Calculated properties

When cesium barium tantalum oxide (CsBa2TaO5) in Immm is calculated with PBEsol, the energy of formation is -2.8 eV per atom.
We ran HSE06 on Sc3AuIn2Al3 intermetallic in P-62m (remark: doubtful: it includes the strain energy of another functional's geometry) and found that its energy of formation is -0.6 eV per atom.
When CaZnCuGe2 in I-4m2 is calculated with PBEsol, the energy of formation is -0.4 eV per atom.
We ran BEEF-vdW on W2GeSi3 in P4/mmm and found that its energy of formation is -0.2 eV per atom.
We ran r²SCAN+rVV10 on NbWSe2Te2 in P3m1 and found that its energy of formation is -0.5 eV per atom.
We ran optB88-vdW on Nb2Ta2CN3 in P3m1 (remark: doubtful: it includes the strain energy of another functional's geometry) and found that its energy of formation is -1.1 eV per atom.
We ran SevenNet-0 (machine-learned potential) on Ta2NiAu intermetallic in P4mm (remark: doubtful: it relaxed to a cell whose proportions differ from the given one's by over 8%) and found that its energy of formation is -0.2 eV per atom.
We ran LAK on Hf3SiO8 in Immm (remark: doubtful: it includes the strain energy of another functional's geometry) and found that its energy of formation is -3.5 eV per atom.